Simulation summary

Crystal, Space group, Functional, Result
MgAlB4, Immm, r²SCAN, absolute value of the nuclear quadrupole coupling constant of aluminum 1.98 MHz; highest pure quadrupole resonance frequency of aluminum 0.534 MHz; main component Vzz of the EFG tensor at B 1.50 ×10²¹ V/m²; EFG asymmetry parameter η at the B site 0.07; absolute value of the nuclear quadrupole coupling constant of boron 1.47 MHz; highest pure quadrupole resonance frequency of boron 0.737 MHz
NaAg2RhF6, "R-3, rhombohedral", r²SCAN shifted to the HSE06 gap, n(0) 1.68; ion-clamped dielectric constant 2.81; n(589 nm) 1.70; Δn (long-wavelength limit) 0.015; birefringence at a wavelength of 589 nm 0.018; V-number 41
C14H14Cl2N2O4Zn, "C2/c, monoclinic", r²SCAN with spin–orbit coupling, magnitude of the valence-band spin splitting 0.00 meV; VB spin-splitting coefficient α 0.00 eV Å; conduction-band spin splitting 0.00 meV; coefficient α of the linear-in-k spin splitting in the conduction band 0.00 eV Å
PbTeF6, "P2_1/c, monoclinic", r²SCAN, nearest-neighbour bond length d(Te–F) 1.89 Å; nearest-neighbour bond length d(Pb–F) 2.37 Å
Zn2Ni11O13, "Immm, orthorhombic", r²SCAN+U shifted to the HSE06 gap, "n (E ∥ a, λ = 589 nm) 2.23; n (E ∥ b, λ = 589 nm) 2.24; RI at 589 nm (along c) 2.24"
Y2(CN2)3, "C2/m, monoclinic", GW (G0W0@r²SCAN), calculated bandgap 4.34 eV
HfTaFe2, "P4/mmm, tetragonal", r²SCAN, ε2^inter(3 eV) 21; ε2^inter(5 eV) 12
LaAlO3, "I4/mcm, tetragonal", r²SCAN shifted to the HSE06 gap, energy at which direct absorption first reaches 1 per micrometre 5.90 eV; calculated optical absorption onset relative to Eg 0.97 eV; energy at which direct absorption first reaches 10 per micrometre 6.09 eV; direct absorption coefficient at 589 nm 0.00 per μm; theoretical maximum power conversion efficiency of a 0.5 μm thick solar cell from direct absorption 0.0 %